Calculated properties

Task: estimate the r2SCAN+rVV10 result for the (10-12) surface of BaMg5Bi4 (space group P-3m1) (ending in Mg over Mg and Bi).
Answer: displacement of surface magnesium atoms away from the middle of the slab -0.43 angstrom

Task: estimate the DFT (r2SCAN) result for the (112) surface of Zr4GeP (space group P4/mcc) (ending in Zr over Zr2GeP).
Answer: displacement of surface zirconium atoms away from the middle of the slab -0.23 angstrom

Task: estimate the DFT (r2SCAN) result for the ZnLa₂BaO₅ (102) surface (space group I4/mcm) (La termination above O).
Answer: displacement of surface lanthanum atoms away from the middle of the slab -0.08 angstrom

Q: What does r2SCAN+U give for the Fe₂Sr₃O₅ (001) surface (space group Immm) (O termination above Sr)?
A: The displacement of surface oxygen atoms away from the middle of the slab is -0.03 angstrom.

Task: estimate the r2SCAN+rVV10 result for the (101̄1) surface of Na₂Se₂ (sodium diselenide) (space group P6₃/mmc) (a half layer of Na termination above Na and Se).
Answer: displacement of surface sodium atoms away from the middle of the slab -0.40 angstrom

Task: estimate the DFT (r2SCAN) result for the (103) surface of CuAg5 (space group P4/mmm) (ending in CuAg5 over CuAg5).
Answer: displacement of surface silver atoms away from the middle of the slab 0.00 angstrom and displacement of surface copper atoms away from the middle of the slab -0.19 angstrom

Q: What does DFT (r2SCAN) give for the RbZn₂HP₂O₈ (010) surface (space group P1̄) (H termination above ZnO₂)?
A: The displacement of surface hydrogen atoms away from the middle of the slab is 0.62 angstrom.

Task: estimate the DFT (r2SCAN) result for the (10-10) surface of Cs3B6H12Se4Br (space group P63mc) (ending in half a plane of H2Br2 over 2 H).
Answer: displacement of surface hydrogen atoms away from the middle of the slab 0.00 angstrom and displacement of surface bromine atoms away from the middle of the slab -0.33 angstrom

Task: estimate the r2SCAN+rVV10 result for the (100) surface of Ti2Te3 (space group P21/m) (ending in Te over Ti).
Answer: displacement of surface tellurium atoms away from the middle of the slab -0.01 angstrom

Task: estimate the DFT (r2SCAN) result for the Al₅Ni₂Zr (114) surface (space group I4/mmm) (2 Al termination above Ni).
Answer: displacement of surface aluminum atoms away from the middle of the slab 0.06 angstrom

Task: estimate the DFT (r2SCAN) result for the CoSmSi₂ (001) surface (space group Cmcm) (CoSmSi2 termination above CoSmSi2).
Answer: displacement of surface samarium atoms away from the middle of the slab -0.06 angstrom, displacement of surface cobalt atoms away from the middle of the slab 0.01 angstrom and displacement of surface silicon atoms away from the middle of the slab -0.03 angstrom

Q: What does DFT (r2SCAN) give for the Pt₃Ba (101̄1) surface (space group R3̄m) (a half layer of Pt termination above Pt and Ba)?
A: The displacement of surface platinum atoms away from the middle of the slab is -0.12 angstrom.

Q: What does DFT (r2SCAN) give for the AgPdS₂O₈ (112) surface (space group C2/m) (O termination above O)?
A: The displacement of surface oxygen atoms away from the middle of the slab is -0.76 angstrom.

Q: What does DFT (r2SCAN) give for the Zn₂La (011) surface (space group Imma) (La termination above Zn)?
A: The displacement of surface lanthanum atoms away from the middle of the slab is -0.01 angstrom.

Task: estimate the DFT (r2SCAN) result for the (101̄0) surface of painite (CaAl₉ZrO₁₈B) (2 O termination above O and 3 O).
Answer: displacement of surface oxygen atoms away from the middle of the slab -0.15 angstrom

Task: estimate the DFT (r2SCAN) result for the Al₄CdO₇ (111) surface (space group C2/c) (O termination above Cd, Al and O).
Answer: displacement of surface oxygen atoms away from the middle of the slab -1.12 angstrom

Q: What does DFT (r2SCAN) give for the Ba₃NF₃ (001) surface (space group P2₁/m) (F termination above Ba)?
A: The displacement of surface fluorine atoms away from the middle of the slab is -0.16 angstrom.

Q: What does r2SCAN+U give for the Mo₂MgO₄ (100) surface (space group Fd3̄m) (a half layer of Mo₂O₄ termination above Mg)?
A: The displacement of surface molybdenum atoms away from the middle of the slab is -0.42 angstrom and the displacement of surface oxygen atoms away from the middle of the slab is -0.04 angstrom.

Q: What does DFT (r2SCAN) give for the Ir₂DyB₂ (111) surface (space group Fddd) (Dy termination above B)?
A: The displacement of surface dysprosium atoms away from the middle of the slab is -0.27 angstrom.

Task: estimate the DFT (r2SCAN) result for the (001) surface of LiLa2HO3 (space group Immm) (ending in O over La).
Answer: displacement of surface oxygen atoms away from the middle of the slab -0.08 angstrom

Task: estimate the DFT (r2SCAN) result for the (110) surface of Cu4SiP8 (space group I41/a) (ending in Cu over P, Cu and P).
Answer: displacement of surface copper atoms away from the middle of the slab -1.03 angstrom

Task: estimate the r2SCAN+rVV10 result for the ScAs₃S₆ (001) surface (space group P2₁/m) (S (out of AsS₂) termination above AsS (out of AsS₂) and As).
Answer: displacement of surface sulfur atoms away from the middle of the slab 0.09 angstrom

Task: estimate the DFT (r2SCAN) result for the BiIn₆ (101̄0) surface (space group R3̄) (In termination above In and In).
Answer: displacement of surface indium atoms away from the middle of the slab -0.38 angstrom

Q: What does DFT (r2SCAN) give for the NbTaO₅ (302̄) surface (space group P2₁/c) (a half layer of O termination above a half layer of O and NbO)?
A: The displacement of surface oxygen atoms away from the middle of the slab is 1.06 angstrom.